First-principles data

| formula | symmetry | theory | result |
|---|---|---|---|
| cubic Ag1 Ni6 Y12 | Im-3 | DFT-r2SCAN | saturation magnetization 0.090 T; spin polarization at the Fermi level -19 % |
| tetragonal Bi2 Mg1 Y1 | P4/nmm | r²SCAN+rVV10 | saturation magnetization 0.055 T; spin polarization at the Fermi level 40 % |
| trigonal Cl6 Co1 K1 Ni1 | P312 | r²SCAN+U+rVV10 | saturation magnetization 0.11 T |
| Ag5Cl2F5 | P-1 | DFT-r2SCAN | saturation magnetization 0.002 T; spin polarization at the Fermi level 18 % |
| triclinic Cs1 I6 In2 Pu1 | P1 | r²SCAN+U | saturation magnetization 0.12 T |
| triclinic Cu2 Fe1 O24 P6 Ti3 | P1 | r²SCAN+U | saturation magnetization 0.10 T; spin polarization at the Fermi level 100 % |
| monoclinic Hf1 Ir1 O6 Sr2 | C2/m | DFT-r2SCAN | saturation magnetization 0.090 T; spin polarization at the Fermi level -100 % |
| cubic In2 O1 Sr6 | Fm-3m | DFT-r2SCAN | saturation magnetization 0.052 T; spin polarization at the Fermi level -28 % |
| rhombohedral Ag4 Cd1 Cl8 | R-3 | r²SCAN+rVV10 | saturation magnetization 0.076 T; spin polarization at the Fermi level -100 % |
| trigonal Ce1 H1 Si1 Zn1 | P3m1 | DFT-r2SCAN | saturation magnetization 0.18 T; spin polarization at the Fermi level 97 % |
| MnPO4 | Pnma | r²SCAN+U | saturation magnetization 0.70 T |
| Y2Zn3 | Fdd2 | DFT-r2SCAN | saturation magnetization 0.069 T; spin polarization at the Fermi level -18 % |
| trigonal Cr1 O6 Pa1 Ti1 | P-31c | r²SCAN+U | saturation magnetization 0.34 T |
| orthorhombic Bi1 Ga1 O1 Sc4 | Cmcm | DFT-r2SCAN | saturation magnetization 0.12 T; spin polarization at the Fermi level 20 % |
| triclinic C$_{10}$H$_{18}$CuN$_4$O$_{14}$P$_4$ | P-1 | r²SCAN+rVV10 | saturation magnetization 0.024 T |
| trigonal Cr1 La1 O8 P2 | P-3 | r²SCAN+U | saturation magnetization 0.24 T |